Calculations on Co₃PdGe₄ (space group C2/m, no. 12) with GGA-PBE yield a density of states within about 0.2 eV of the Fermi energy of 0.674 states/eV per atom.